PBEsol on rescaled r2SCAN geometries gives C trapped at a vacancy of Si in ZrSi2 (space group Cmcm) (the lowest of the inequivalent Si sites, C next to 2 Si) (remark: not checked against measurements) an interstitial C–vacancy binding energy without zero-point correction (positive = attractive) of 1.78 eV and a C–vacancy binding energy (relative to interstitial C, positive for attraction, with r2SCAN ZPE correction) of 1.84 eV. RPBE on rescaled r2SCAN geometries predicts that C trapped at a vacancy of Ta in Ta2N (space group P-31m) (C next to 5 Ta, host N displaced off the lattice sites) (remark: not checked against measurements; the lowest interstitial has a host atom off its site, which may take a high barrier to reach; in the undisturbed crystal it would dissolve less, bind to vacancies more strongly and perhaps move faster) has an interstitial C–vacancy binding energy without zero-point correction (positive = attractive) of 0.19 eV and a C–vacancy binding energy (relative to interstitial C, positive for attraction, with r2SCAN ZPE correction) of 0.20 eV. RPBE on rescaled r2SCAN geometries predicts that the bound C–vacancy pair, with the vacancy on the Ni site, in NiSi (space group Pnma) (C coordination: 4 Si + 1 Ni) (remark: not checked against measurements) has an interstitial C–vacancy binding energy without zero-point correction (positive = attractive) of 1.68 eV and a C–vacancy binding energy (relative to interstitial C, positive for attraction, with r2SCAN ZPE correction) of 1.68 eV. RPBE on rescaled r2SCAN geometries predicts that the bound C–vacancy pair, with the vacancy on the P site, in MoP (space group P-6m2) (C adjacent to 6 Mo) (remark: not checked against measurements) has an interstitial C–vacancy binding energy without zero-point correction (positive = attractive) of 4.34 eV and a C–vacancy binding energy (relative to interstitial C, positive for attraction, with r2SCAN ZPE correction) of 4.36 eV. r2SCAN+rVV10 on rescaled r2SCAN geometries predicts that the bound C–vacancy pair, with the vacancy on the Al site, in AlNTi2 (space group P6_3/mmc) (C coordination: 3 Ti + 2 Al) (remark: not checked against measurements; the lowest interstitial has a host atom off its site, which may take a high barrier to reach; in the undisturbed crystal it would dissolve less, bind to vacancies more strongly and perhaps move faster; a site further from the vacancy may bind it more) has an interstitial C–vacancy binding energy without zero-point correction (positive = attractive) of -0.05 eV and a C–vacancy binding energy (relative to interstitial C, positive for attraction, with r2SCAN ZPE correction) of -0.01 eV.